r2SCAN predicts that a Ga atom (bonded to 4 O; 2.65 Å from the defect) at an O vacancy holding one H (charge -1; as H on metal; the missing O was bonded to 1 In, 2 Ga and 1 Zn; nearest metals Ga at 1.8 Å, Ga at 2.2 Å, In at 2.5 Å, Ga at 3.0 Å and Zn at 3.2 Å) in amorphous In-Ga-Zn oxide (In:Ga:Zn = 3:2:1) (remark: such values missed their lab check; a learned potential made the glass; it may ionize in a larger cell; metals trap two of the electrons, and in HSE06 such forms are almost never as stable as charge +1; includes a lasting rearrangement of the glass) has a C_Q(⁷¹Ga) of 8.4 MHz and an EFG asymmetry parameter η of 0.82.
r2SCAN predicts that a Ga atom (bonded to 4 O; 3.61 Å from the defect) at an O vacancy (charge 0; the missing O was bonded to 1 Ga and 2 Zn; nearest metals Ga at 1.5 Å, Zn at 1.6 Å, Zn at 2.5 Å, Ga at 3.2 Å and Ga at 3.5 Å) in amorphous GaZnO_x (Ga/Zn = 5/1) (remark: such values missed their lab check; a learned potential made the glass; the sign means little, as η is near 1) has a C_Q(⁷¹Ga) of 14.5 MHz and an EFG asymmetry parameter η of 0.93.
HSE06 on r2SCAN geometries gives a Ga atom (bonded to 4 O; 2.41 Å from the defect) at interstitial H (charge +1; as a hydroxyl; nearest metals Ga at 2.4 Å, Zn at 2.4 Å, Ga at 3.0 Å, Zn at 3.1 Å and Zn at 3.5 Å) in amorphous GaZnO_x (Ga/Zn = 1/1) (remark: such values missed their lab check; a learned potential made the glass; the sign means little, as η is near 1) a C_Q(⁷¹Ga) of 17.1 MHz.
LAK on r2SCAN geometries gives a Ga atom (bonded to 5 O; to 4 O without the defect; 2.48 Å from the defect) at interstitial H (charge +1; as a hydroxyl; nearest metals Ga at 2.4 Å, Ga at 2.5 Å, Ga at 2.8 Å, Ga at 3.0 Å and Ga at 3.1 Å) in non-crystalline Ga₂O₃ (remark: such values missed their lab check; a learned potential made the glass; includes a lasting rearrangement of the glass) a C_Q(⁷¹Ga) of -27.4 MHz.
r2SCAN predicts that a Ga atom (bonded to 5 O at 1.83 to 2.29 Å) in amorphous InGaO_x (In/Ga = 2/1) (melt-quench model no. 3, without defects) (remark: such values missed their lab check; a learned potential made the glass) has a C_Q(⁷¹Ga) of 27.0 MHz and an EFG asymmetry parameter η of 0.42.
LAK on r2SCAN geometries gives a Ga atom (bonded to 4 O; 3.26 Å from the defect) at interstitial H (charge -1; as H on metal; nearest metals Ga at 1.7 Å, Zn at 1.7 Å, Zn at 2.7 Å, Ga at 3.3 Å and Ga at 3.3 Å) in non-crystalline InGaZnO₄ (remark: such values missed their lab check; a learned potential made the glass; usually not the lowest form at this charge; includes a lasting rearrangement of the glass) a C_Q(⁷¹Ga) of 10.1 MHz.
LAK on r2SCAN geometries gives a Ga atom (bonded to 4 O; 3.05 Å from the defect) at interstitial H (charge +1; as a hydroxyl; nearest metals In at 2.7 Å, In at 2.8 Å, Zn at 2.8 Å, Zn at 2.8 Å and Ga at 3.1 Å) in amorphous oxide with a metal composition of In:Ga:Zn = 2:1:3 (remark: such values missed their lab check; a learned potential made the glass; includes a lasting rearrangement of the glass; the sign means little, as η is near 1) a C_Q(⁷¹Ga) of 12.8 MHz.
r2SCAN gives a Ga atom (bonded to 5 O at 1.89 to 2.05 Å) in amorphous oxide with a metal composition of In:Ga:Zn = 1:2:1 (melt-quench model no. 8, without defects) (remark: such values missed their lab check; a learned potential made the glass) a C_Q(⁷¹Ga) of -10.4 MHz and an EFG asymmetry parameter η of 0.67.